Task: estimate the DFT (r2SCAN) result for Al$_5$BAs$_6$ in P3m1.
Answer: theoretical density 3.843 g/cm³, average nearest-neighbour interatomic distance 2.361 Å, unit-cell edge length a 3.908 Å, c 19.45 Å and As-site bond distance averaged over the first neighbor shell 2.404 Å